Al2C2La (space group P-3m1) by DFT (PBEsol) -> bulk modulus K 143 GPa
Bi2InSbTe6 (space group Imm2) by DFT (PBEsol) -> bulk modulus K 49 GPa
LaBiO2Te (space group I4mm) by DFT (PBEsol) -> bulk modulus K 74 GPa
V5Ni (space group Cmmm) by MEAM (force field) -> bulk modulus K 176 GPa
Al4HfNi2Y (space group Amm2) by DFT (PBEsol) -> bulk modulus K 121 GPa
Ge4NiPt3Ti4 (space group P-43m) by DFT (PBEsol) -> bulk modulus K 165 GPa
PtSr3 (space group P6_322) by r2SCAN meta-GGA -> bulk modulus K 21 GPa
CdHg2S3 (space group Cmc2_1) by r2SCAN meta-GGA -> bulk modulus K 59 GPa